HISS gives Au on Hf's site in monoclinic HfO2 in P21/c (net spin 0 μB at charge -3 and 1 μB at charge -4) (remark: it has rearranged away from the named sites; one charge is never the lowest (negative U); from an extrapolated curve; such barriers missed their lab check, and real ones can be far lower) a Marcus capture barrier (electron capture at charge -3) of 0.29 eV.

DD-r2SCAN gives the Se_O defect in corundum (aluminium oxide) (net spin 1 μB at charge +3 and 0 μB at charge +2, in a metastable form at charge +3 and +2) (remark: one charge is never the lowest (negative U); one vibration describes it poorly; other motions may carry the capture; such barriers missed their lab check, and real ones can be far lower) a Marcus capture barrier (hole capture at charge +2) of 0.18 eV.

DD-r2SCAN gives the Pd_Si defect in alpha-quartz silicon(IV) oxide in P3221, no. 154 (spin state with total moment 2 μB for defect charge 0 and 1 μB for defect charge -1, metastable form of the defect at charge 0) (remark: a lower state was found; such barriers missed their lab check, and real ones can be far lower) a Marcus capture barrier (hole capture at charge -1) of 1.87 eV.

HSE06 predicts that the H_i-V_O complex in β-gallia in C2/m, no. 12 (O site type: 4 × Ga at mean 2.01 Å, spin polarization 0 μB at q = +3 and 1 μB at q = +2, metastable minimum used for q = +2) (remark: one charge is never the lowest (negative U); the pair isn't bound at some charges; the host also self-traps holes; from an extrapolated curve; such barriers missed their lab check, and real ones can be far lower) has a Marcus capture barrier (hole capture at charge +2) of 1.68 eV.